Simulation summary

We ran DFT (PBE) on SiGe [C2/m, monoclinic] ((100) plane strained biaxially by -1.5%) and found that its maximum first-shell bond length around silicon is 2.433 angstrom and its relative change in the (100) interplanar spacing is 0.738 %.

When FeCoGeSi [P21, monoclinic] ((001) plane strained biaxially by +1.5%) is calculated with DFT (PBE), the maximum first-shell bond length around silicon is 2.877 angstrom and the relative change in the (001) interplanar spacing is -1.196 %.

When WMoGeSi3 [Amm2] (-0.5% biaxial strain in the (100) plane) is calculated with DFT (PBEsol), the maximum first-shell bond length around silicon is 2.682 angstrom and the relative change in the (100) interplanar spacing is 0.177 %.

When Ni4GeSi [Pmc21] is calculated with DFT (PBEsol), the maximum first-shell bond length around silicon is 2.722 angstrom.

When SnGe2SiO8 [Immm] (+4.5% uniaxial strain along [001]) is calculated with DFT (PBEsol), the maximum first-shell bond length around silicon is 2.091 angstrom and the strain averaged over the two transverse directions is -0.317 %.

When calcium magnesium silicide [Pnma, orthorhombic] is calculated with DFT (PBE), the maximum first-shell bond length around silicon is 3.202 angstrom.

We ran DFT (PBE) on SnGeSi2O8 [Pmmm, orthorhombic] and found that its maximum first-shell bond length around silicon is 1.970 angstrom.

When TiV2NbSi8 [Pmm2, orthorhombic] is calculated with r2SCAN meta-GGA, the maximum first-shell bond length around silicon is 3.011 angstrom.

When Ge3Si7 [Imm2, orthorhombic] (pressurized to 4 GPa) is calculated with DFT (PBEsol), the maximum first-shell bond length around silicon is 2.361 angstrom and the volume change is -4.135 %.

When TiGeSiO6 [P2, monoclinic] (-1% uniaxial deformation along [010]) is calculated with r2SCAN meta-GGA, the maximum first-shell bond length around silicon is 1.619 angstrom and the strain averaged over the two transverse directions is 0.435 %.

We ran DFT (PBE) on Hf2TiMoSi4 [Pmmm, orthorhombic] (pressurized to 3 GPa) and found that its maximum first-shell bond length around silicon is 3.022 angstrom and its volume change is -2.140 %.

When HfZrNb2Si4 [Pmmm, orthorhombic] (pressurized to 6 GPa) is calculated with DFT (PBEsol), the maximum first-shell bond length around silicon is 2.993 angstrom and the volume change is -3.824 %.